Calculated properties

DFT (r2SCAN) gives MgAu2Al2 [Pmmn] an absorption of a small sphere in water (400 to 700 nm) of 17 μm²/μm³ and an absorption of a small sphere in water (700 to 1350 nm) of 5.0 μm²/μm³.
DFT (r2SCAN) predicts that SrTa2Ir2 [I4/mmm] has an absorption of a small sphere in water (400 to 700 nm) of 13 μm²/μm³ and an absorption of a small sphere in water (700 to 1350 nm) of 8.3 μm²/μm³.
DFT (r2SCAN) gives Ca2MgAg2 [P4/mbm] an absorption of a small sphere in water (400 to 700 nm) of 39 μm²/μm³ and an absorption of a small sphere in water (700 to 1350 nm) of 3.1 μm²/μm³.
DFT (r2SCAN) gives La4NiGa [C2/c] an absorption of a small sphere in water (400 to 700 nm) of 18 μm²/μm³ and an absorption of a small sphere in water (700 to 1350 nm) of 4.1 μm²/μm³.
DFT (r2SCAN) predicts that SrZrPt2 [P4/mmm] has an absorption of a small sphere in water (400 to 700 nm) of 21 μm²/μm³ and an absorption of a small sphere in water (700 to 1350 nm) of 5.9 μm²/μm³.
DFT (r2SCAN) gives Sc2Cu2Sb [P4/mbm] an absorption of a small sphere in water (400 to 700 nm) of 16 μm²/μm³ and an absorption of a small sphere in water (700 to 1350 nm) of 4.5 μm²/μm³.
DFT (r2SCAN) gives Hf3AuC [Cmcm] an absorption of a small sphere in water (400 to 700 nm) of 20 μm²/μm³ and an absorption of a small sphere in water (700 to 1350 nm) of 5.4 μm²/μm³.
DFT (r2SCAN) predicts that SrMgIn2Ga2 [P-3m1] has an absorption of a small sphere in water (400 to 700 nm) of 11 μm²/μm³ and an absorption of a small sphere in water (700 to 1350 nm) of 3.9 μm²/μm³.
DFT (r2SCAN) predicts that Y6Pd2Al [Immm] has an absorption of a small sphere in water (400 to 700 nm) of 22 μm²/μm³ and an absorption of a small sphere in water (700 to 1350 nm) of 5.5 μm²/μm³.
r2SCAN+rVV10 predicts that YTeSe [Immm] has an absorption of a small sphere in water (400 to 700 nm) of 14 μm²/μm³ and an absorption of a small sphere in water (700 to 1350 nm) of 2.1 μm²/μm³.
DFT (r2SCAN) predicts that SrLaSn [P63/mmc] has an absorption of a small sphere in water (400 to 700 nm) of 16 μm²/μm³ and an absorption of a small sphere in water (700 to 1350 nm) of 7.0 μm²/μm³.
DFT (r2SCAN) predicts that ScMgHf2N [P4/mmm] has an absorption of a small sphere in water (400 to 700 nm) of 15 μm²/μm³ and an absorption of a small sphere in water (700 to 1350 nm) of 5.1 μm²/μm³.
DFT (r2SCAN) gives Ti2ZnGa3 [Cmmm] an absorption of a small sphere in water (400 to 700 nm) of 12 μm²/μm³ and an absorption of a small sphere in water (700 to 1350 nm) of 5.6 μm²/μm³.
DFT (r2SCAN) predicts that Sr2Cu3AgGa4 [P-4m2] has an absorption of a small sphere in water (400 to 700 nm) of 31 μm²/μm³ and an absorption of a small sphere in water (700 to 1350 nm) of 3.8 μm²/μm³.
DFT (r2SCAN) predicts that TaAuAl2 [P4/mmm] has an absorption of a small sphere in water (400 to 700 nm) of 13 μm²/μm³ and an absorption of a small sphere in water (700 to 1350 nm) of 7.4 μm²/μm³.
DFT (r2SCAN) predicts that cerium nickel borocarbide (CeNi2B2C) [I4/mmm] has an absorption of a small sphere in water (400 to 700 nm) of 18 μm²/μm³ and an absorption of a small sphere in water (700 to 1350 nm) of 6.6 μm²/μm³.
r2SCAN+U gives Ba2Nd2Co4O11 [P2/m] an absorption of a small sphere in water (400 to 700 nm) of 13 μm²/μm³ and an absorption of a small sphere in water (700 to 1350 nm) of 7.0 μm²/μm³.
DFT (r2SCAN) predicts that ZrNiPdAl [P63mc] has an absorption of a small sphere in water (400 to 700 nm) of 12 μm²/μm³ and an absorption of a small sphere in water (700 to 1350 nm) of 8.2 μm²/μm³.
DFT (r2SCAN) gives Sr2MgZn7 [P-4m2] an absorption of a small sphere in water (400 to 700 nm) of 26 μm²/μm³ and an absorption of a small sphere in water (700 to 1350 nm) of 3.7 μm²/μm³.
DFT (r2SCAN) predicts that Zr2MnAl [P4/mmm] has an absorption of a small sphere in water (400 to 700 nm) of 16 μm²/μm³ and an absorption of a small sphere in water (700 to 1350 nm) of 3.6 μm²/μm³.
DFT (r2SCAN) predicts that La2PdPt3In2 [P3m1] has an absorption of a small sphere in water (400 to 700 nm) of 22 μm²/μm³ and an absorption of a small sphere in water (700 to 1350 nm) of 5.8 μm²/μm³.
DFT (r2SCAN) gives Zr4AgIn3 [I4/mmm] an absorption of a small sphere in water (400 to 700 nm) of 16 μm²/μm³ and an absorption of a small sphere in water (700 to 1350 nm) of 6.9 μm²/μm³.
DFT (r2SCAN) gives Y3Rh2Sn3 [Cmcm] an absorption of a small sphere in water (400 to 700 nm) of 18 μm²/μm³ and an absorption of a small sphere in water (700 to 1350 nm) of 7.1 μm²/μm³.
DFT (r2SCAN) gives LaRu2Ga2 [I4/mmm] an absorption of a small sphere in water (400 to 700 nm) of 16 μm²/μm³ and an absorption of a small sphere in water (700 to 1350 nm) of 5.9 μm²/μm³.
DFT (r2SCAN) gives TaNb2W5 [I4/mmm] an absorption of a small sphere in water (400 to 700 nm) of 12 μm²/μm³ and an absorption of a small sphere in water (700 to 1350 nm) of 4.2 μm²/μm³.
DFT (r2SCAN) gives La2Au3SnGe4 [P-4m2] an absorption of a small sphere in water (400 to 700 nm) of 14 μm²/μm³ and an absorption of a small sphere in water (700 to 1350 nm) of 4.3 μm²/μm³.
DFT (r2SCAN) gives YMnRuC2 [I-4m2] an absorption of a small sphere in water (400 to 700 nm) of 16 μm²/μm³ and an absorption of a small sphere in water (700 to 1350 nm) of 4.7 μm²/μm³.
DFT (r2SCAN) gives Pt2AuZn8 [Immm] an absorption of a small sphere in water (400 to 700 nm) of 20 μm²/μm³ and an absorption of a small sphere in water (700 to 1350 nm) of 2.4 μm²/μm³.
r2SCAN+rVV10 predicts that BaCdBi2 [I4/mmm] has an absorption of a small sphere in water (400 to 700 nm) of 10 μm²/μm³ and an absorption of a small sphere in water (700 to 1350 nm) of 9.9 μm²/μm³.
DFT (r2SCAN) gives Fe2Co5Ni [I4/mmm] an absorption of a small sphere in water (400 to 700 nm) of 14 μm²/μm³ and an absorption of a small sphere in water (700 to 1350 nm) of 4.3 μm²/μm³.
DFT (r2SCAN) gives SrRh2InGe [P4/nmm] an absorption of a small sphere in water (400 to 700 nm) of 22 μm²/μm³ and an absorption of a small sphere in water (700 to 1350 nm) of 5.0 μm²/μm³.
DFT (r2SCAN) predicts that Pt4CuGa [C2/m] has an absorption of a small sphere in water (400 to 700 nm) of 18 μm²/μm³ and an absorption of a small sphere in water (700 to 1350 nm) of 4.1 μm²/μm³.